Compound & Symmetry & System & observed & Functional & Remark & Result \\
\hline
Nb$_2$V$_2$CN$_3$(11$\bar{2}$0) slab & #156 & slab thickness = 7.2 Å & - & r2SCAN meta-GGA & doubtful & electronic density of states near the Fermi level (within about 0.2 eV) 0.276 states/eV per atom; spin polarisation of the electronic states near the Fermi level 49.29 %; highest spin moment of any atom 1.366 μB \\
MgSc$_4$Al$_5$(110) slab & #123 & slab thickness = 4.5 Å & - & r2SCAN meta-GGA & - & electronic density of states near the Fermi level (within about 0.2 eV) 0.811 states/eV per atom \\
FePtCu$_2$ & #99 & - & - & r2SCAN meta-GGA & - & electronic density of states near the Fermi level (within about 0.2 eV) 0.475 states/eV per atom; mean magnitude of the group velocity on the Fermi surface 5.515 10⁵ m/s; spin polarisation of the electronic states near the Fermi level -39.75 %; highest spin moment of any atom 3.068 μB \\
Sc6Ir5Pt & Cmmm & (010) surface, 19.9 Å film & - & r2SCAN+SOC & - & electronic density of states near the Fermi level (within about 0.2 eV) 0.542 states/eV per atom \\
Mg$_3$Zn$_2$In(110) slab & #123 & slab thickness = 6.9 Å & - & PBEsol+D3 & doubtful & electronic density of states near the Fermi level (within about 0.2 eV) 0.346 states/eV per atom \\
MnFeAs & #189 & - & MnFeAs (tetragonal, P4/nmm): ordered moment 3.6 μB (for Mn, 290 K) & HSE06 hybrid DFT & - & electronic density of states near the Fermi level (within about 0.2 eV) 0.272 states/eV per atom; spin polarisation of the electronic states near the Fermi level 23.49 %; highest spin moment of any atom 3.841 μB \\
NbF$_4$ & #139 & 2D slab, number of layers: 1 & - & r2SCAN+rVV10 & - & electronic density of states near the Fermi level (within about 0.2 eV) 0.318 states/eV per atom \\
VMo$_4$Ir$_5$ & #123 & - & - & DFT (PBEsol) & - & electronic density of states near the Fermi level (within about 0.2 eV) 0.698 states/eV per atom \\
Pd$_7$BiTe$_2$(100) slab & #139 & slab thickness = 4.3 Å & - & HSE06 hybrid DFT & - & electronic density of states near the Fermi level (within about 0.2 eV) 0.292 states/eV per atom \\
CoTi$_2$S$_4$ & #12 & - & - & r2SCAN meta-GGA & - & electronic density of states near the Fermi level (within about 0.2 eV) 0.595 states/eV per atom \\
Nb$_2$CoAl$_3$ & - & (10$\bar{1}$0)-oriented film, thickness: approx. 13 Å, indexing: ordered cell, substitution: Si for outermost Al & - & r2SCAN meta-GGA & - & electronic density of states near the Fermi level (within about 0.2 eV) 0.587 states/eV per atom \\
MgZrRh(100) slab & #129 & slab thickness = 13.0 Å & - & HSE12s & - & electronic density of states near the Fermi level (within about 0.2 eV) 0.462 states/eV per atom \\
Ti4Ru5Sn & P4/mmm & (110) surface, 8.7 Å film & - & vdW-DF3-opt1 & - & electronic density of states near the Fermi level (within about 0.2 eV) 0.657 states/eV per atom \\
Ti$_2$ZnN MAX phase(10$\bar{1}$0) slab & - & slab thickness = 12.9 Å & - & DFT (PBEsol) & - & electronic density of states near the Fermi level (within about 0.2 eV) 0.680 states/eV per atom \\
SrCuGe(110) slab & #109 & slab thickness = 7.6 Å & - & HSE06 hybrid DFT & - & electronic density of states near the Fermi level (within about 0.2 eV) 0.522 states/eV per atom \\
Ta5Rh & P4/mmm & (110) surface, 9.2 Å film & - & DFT (PBEsol) & - & electronic density of states near the Fermi level (within about 0.2 eV) 1.017 states/eV per atom \\
LaZnSi & #194 & - & - & r2SCAN+rVV10 & - & electronic density of states near the Fermi level (within about 0.2 eV) 0.634 states/eV per atom \\
Mg$_6$AuGa & - & (100)-oriented film, ~7 Å thick ({110} of the parent tetragonal lattice) & - & HSE06 hybrid DFT & - & electronic density of states near the Fermi level (within about 0.2 eV) 0.305 states/eV per atom \\
NbInS$_2$(11$\bar{2}$0) slab & #187 & slab thickness = 8.2 Å & - & r2SCAN meta-GGA & - & electronic density of states near the Fermi level (within about 0.2 eV) 0.444 states/eV per atom \\
TaW$_2$SnS$_8$ & #8 & 2D slab, number of layers: 1 & - & r2SCAN+D3(BJ) & - & electronic density of states near the Fermi level (within about 0.2 eV) 0.337 states/eV per atom \\
PtAu2 & P-3m1 & (10-10) surface, 12.2 Å film & - & DFT (PBEsol) & - & electronic density of states near the Fermi level (within about 0.2 eV) 0.505 states/eV per atom \\
HfRuPdGa(100) slab & #119 & slab thickness = 6.3 Å & - & r2SCAN+rVV10 & - & electronic density of states near the Fermi level (within about 0.2 eV) 0.711 states/eV per atom \\
MgYCu$_2$(110) slab & #225 & slab thickness = 11.6 Å & - & HSE06 hybrid DFT & - & electronic density of states near the Fermi level (within about 0.2 eV) 0.645 states/eV per atom \\
Ir$_2$Rh & #123 & - & - & r2SCAN+SOC & - & electronic density of states near the Fermi level (within about 0.2 eV) 1.021 states/eV per atom \\